r2SCAN meta-GGA run on two-Si-coordinated N dangling bond with extra F near the interface of Si3N4 and the polar faces of GaN, 2.7 Å into the amorphous Si3N4 from interface 1, the Ga face, (0001), of GaN against Si3N4 (remark: one site in one model; the site was built around H, so may be tight; a lower structure may be missing; the passivant doesn't stay bonded at the defect; the defect moves or rebonds away from this site; not checked against measurements) finished: binding energy of F relative to a free F atom (positive if bound), charge state -1 before and after binding = 2.50 eV, F removal energy referenced to the free atom at EF = (Ec + Ev)/2 of GaN (positive if bound) = 2.50 eV, fluorine binding energy referenced to the isolated atom in the n-type limit (Fermi energy at the CBM of GaN, positive if favorable) = 3.43 eV
HSE06 hybrid DFT run on nitrogen-vacancy–fluorine complex near the interface of SiO2-capped polar GaN, 5.9 Å into the GaN from interface 2, the N face, (000-1), of GaN against SiO2 (remark: one site in one model; an unsure charge correction; not checked against measurements) finished: F BE w.r.t. isolated atom (Fermi level at GaN VB maximum, positive = bound) = 5.49 eV